Simulation summary

La₄SbTe₂ [I4̄2d] / r²SCAN+rVV10 / lowest principal plasma energy: 1.55 eV / principal plasma energy ratio ħω_p,mid/ħω_p,max: 1 / flat-surface solar absorptance: 47 % / T_vis (daylight, 10 nm thick film): 68 % / −ε′/ε″ (633 nm): 0.96 / R(633 nm): 57 %
ScPdSn [P6̄2c] / the bands' velocities (r²SCAN, with PBEsol's spin-orbit correction) / plasma energy ħω_p calculated with r2SCAN, including any SOC shift: 1.89 eV